Calculated properties

We ran r²SCAN+rVV10 on LiUO2(AsO4)·4H2O (P4/n) and found that its 4s orbital population per As atom (occupied states) is 0.6, its arsenic 4s band centre (filled states only, valence band top at zero) is -8.19 eV, its 4p orbital population per As atom (occupied states) is 1.2, its arsenic 4p band centre (filled states only, valence band top at zero) is -4.61 eV, its 2p orbital population per O atom (occupied states) is 4.8 and its oxygen 2p band centre (filled states only, valence band top at zero) is -2.56 eV.
We ran r²SCAN+rVV10 on InGaSe3 (P61) and found that its 5s orbital population per In atom (occupied states) is 1.0, its indium 5s band centre (filled states only, valence band top at zero) is -5.45 eV, its 5p orbital population per In atom (occupied states) is 1.5, its 4s orbital population per Ga atom (occupied states) is 1.0, its gallium 4s band centre (filled states only, valence band top at zero) is -6.88 eV and its 4p orbital population per Ga atom (occupied states) is 1.7.